HfSnSi₂O₈ in I-4m2, tetragonal, ε_[001] = -1.5%, uniaxial
functional: DFT-PBEsol
hole mass (harmonic mean over directions): 2.223 m_e
energy relative to the unstrained cell: 2.958 meV/atom
uniaxial stress, positive in tension: -5.760 GPa

NaYC₂O₆ in C2, monoclinic, ε_[100] = -0.8%, uniaxial
functional: DFT-PBE
remark: doubtful
hole mass (harmonic mean over directions): 3.760 m_e

ordered MoSe₁.₅Te₀.₅ in P3m1, trigonal, biaxially strained by -0.75% in the (0001) plane
functional: PBE+D3(BJ)
hole mass (harmonic mean over directions): 1.295 m_e
energy relative to the unstrained cell: 1.515 meV/atom
mean in-plane stress, positive in tension: -1.576 GPa

Zn₃STe₂ in C222, orthorhombic, biaxially strained by -2.4% in the (001) plane
functional: DFT-PBEsol
hole mass (harmonic mean over directions): 0.226 m_e
energy relative to the unstrained cell: 7.586 meV/atom
mean in-plane stress, positive in tension: -1.958 GPa

LiGaO₂ in P4/mmm, tetragonal
functional: PBE+D3
remark: doubtful
hole mass (harmonic mean over directions): 1.220 m_e

YIn₂Al₂N₅ in Cm, monoclinic, ε_[010] = -1%, uniaxial
functional: RPBE
hole mass (harmonic mean over directions): 1.377 m_e

Cd3HgZn2S6 in Cm, +2.4% uniaxial strain along [100]
functional: RPBE
hole mass (harmonic mean over directions): 0.396 m_e

Ga2AlBN4 in Pm, -3% biaxial strain in the (001) plane
functional: DFT-PBEsol
remark: doubtful
hole mass (harmonic mean over directions): 0.607 m_e

LiLaHfZrO₆ in I-4, tetragonal
functional: DFT-r2SCAN
hole mass (harmonic mean over directions): 1.159 m_e

Ca₃AsSb in Pmm2, orthorhombic, biaxially strained by +1% in the (001) plane
functional: DFT-PBE
remark: doubtful
hole mass (harmonic mean over directions): 0.707 m_e

CuC₅N₃H₄S in P2₁, monoclinic, biaxially strained by -0.5% in the (001) plane
functional: r²SCAN+D3(BJ)
remark: doubtful
hole mass (harmonic mean over directions): 1.589 m_e

ordered Cs₀.₅Rb₁.₅Se₃ in Cm, monoclinic
functional: DFT-PBEsol
hole mass (harmonic mean over directions): 1.478 m_e

Hf3ZrO8 in I-42m, -3% uniaxial strain along [001]
functional: mBJ
remark: doubtful
hole mass (harmonic mean over directions): 1.605 m_e

GeSi₂O₆ in C2, monoclinic, ε_[100] = +2.4%, uniaxial
functional: PW91
remark: doubtful
hole mass (harmonic mean over directions): 3.034 m_e

Ba₂ZrSnO₆ in P4/mmm, tetragonal
functional: AM05
hole mass (harmonic mean over directions): 1.291 m_e

TiGeSi2O8 in P3m1, at 10 GPa
functional: rSCAN
hole mass (harmonic mean over directions): 1.790 m_e

hexagonal GeO₂, ε_[1-100] = +0.75%, uniaxial
functional: WC
remark: doubtful
hole mass (harmonic mean over directions): 9.033 m_e

Pb₆SeS₅ in C2/m, monoclinic, biaxially strained by +1.5% in the (010) plane
functional: DFT-PBEsol
remark: doubtful: the gap is so narrow that the bands may be inverted
hole mass (harmonic mean over directions): 0.136 m_e

AgCuO in Cmcm, +3% biaxial strain in the (100) plane
functional: PBE+D3(BJ)
hole mass (harmonic mean over directions): 0.882 m_e

ordered Ga₀.₅Al₀.₅N in P3m1, trigonal
functional: DFT (LDA)
hole mass (harmonic mean over directions): 0.667 m_e

Ge₂Sc₂Se₅ in P-3m1, trigonal
functional: DFT (LDA)
hole mass (harmonic mean over directions): 0.766 m_e

CdSnO3 in R3c
functional: DFT-PBE
hole mass (harmonic mean over directions): 2.231 m_e

Ruddlesden–Popper Na₂La₂Ti₃O₁₀, biaxially strained by +3% in the (001) plane
functional: DFT-PBEsol
remark: doubtful
hole mass (harmonic mean over directions): 1.645 m_e

MgCdZn2O4 in Pm, +1.6% biaxial strain in the (001) plane, other dimensions held
functional: DFT (LDA)
hole mass (harmonic mean over directions): 0.403 m_e

ScAlZrO₅ in Amm2, orthorhombic, at 6 GPa
functional: MS2
remark: doubtful
hole mass (harmonic mean over directions): 1.658 m_e

ordered Mg₀.₅Zn₀.₅Cl₂ in P-4m2, tetragonal, ε_[110] = +2%, uniaxial
functional: rev-vdW-DF2
hole mass (harmonic mean over directions): 1.710 m_e
energy relative to the unstrained cell: 0.344 meV/atom
uniaxial stress, positive in tension: 0.264 GPa

ordered Mg₀.₂Zn₀.₈Se in R3m, rhombohedral
functional: DFT-PBEsol
hole mass (harmonic mean over directions): 0.263 m_e

PbZrO₃ in P4mm, tetragonal
functional: DFT-PBE
hole mass (harmonic mean over directions): 0.574 m_e

BaTeF₆ in Fdd2, orthorhombic, +2% axial strain along [010] at fixed cross-section
functional: DFT-r2SCAN
remark: doubtful
hole mass (harmonic mean over directions): 4.864 m_e

ordered Ga₀.₄Al₀.₆Sb in Imm2, orthorhombic, biaxially strained by -2.25% in the (100) plane
functional: DFT (LDA)
hole mass (harmonic mean over directions): 0.128 m_e

MgPb₂TeO₆ in Fm-3m, cubic
functional: TPSS
remark: doubtful
hole mass (harmonic mean over directions): 0.925 m_e

InAlMgO₄ in R3m, rhombohedral, strained +4.5% in shear between [11-20] and [0001]
functional: DFT (LDA)
remark: doubtful
hole mass (harmonic mean over directions): 2.117 m_e